Simulation summary

Ag₂BiNbO₆ (R3, no. 146) | r²SCAN | net magnetization 0.0 μ_B/atom